Simulation summary

With r²SCAN, we obtain for Be3CoS4 [I-42m] a largest atomic magnetic moment of 2.31 μ_B, a saturation magnetization of 0.00 T and an E(lowest non-FM order) − E(FM) of -16 meV per magnetic atom.